Calculated properties

mBEEF predicts that CaMgAg3AuIn2 (Cm) (remark: doubtful: it includes the strain energy of another functional's geometry) has an energy relative to the composition-weighted average of CaMgAu4In2 and CaMgAg4In2 in their R-3m forms of 1.928 meV per atom.